First-principles data

r2SCAN meta-GGA predicts that the (010) ScNbP surface (Pnma) (3.5 Å thick film) has a surface energy of 1.93 J/m².